When the reaction Ga(CH3)3(g) → Ga(CH3)2* + CH3* (dissociative adsorption; Ga(CH3)2 goes to the P atom and CH3 to the In atom) at two top atoms that face each other across a trough (bare In and bare P) on clean InP(110) (1.47 nm² cell) is calculated with r²SCAN+rVV10 (remark: charges from the smooth valence density), the Bader partial charge q of the In reaction center in the transition state is 0.97 e, the Bader partial charge q of the P reaction center in the transition state is -0.94 e, the Bader partial charge q of the Ga reaction center in the transition state is 1.20 e and the Bader partial charge q of the C reaction center in the transition state is -0.50 e.